According to r²SCAN, Nb3TaN (P2/m) has a shear modulus of elasticity of 95.9 GPa, a Young's modulus (Y) of 252 GPa, a Poisson's ratio σ of 0.31, a crystallographic density Dx of 10.1 g/cm3, a modulus of hydrostatic compression of 221 GPa and an elastic anisotropy (universal index) of 0.21. At the r²SCAN level, LiC2HO4·H2O (P1) shows a shear modulus of elasticity of 18.2 GPa, a Young's modulus (Y) of 46.4 GPa, a Poisson's ratio σ of 0.27, a crystallographic density Dx of 1.88 g/cm3, a modulus of hydrostatic compression of 24.3 GPa and an elastic anisotropy (universal index) of 4.6.